{"formula": "rock-salt LiCl", "sg": "Fm-3m", "xc": "vdW-DF3-opt2", "B_0 [GPa]": 36, "expt.": "bulk modulus = 31.68 GPa (NaCl structure, 298 K, from single-crystal elastic constants)"}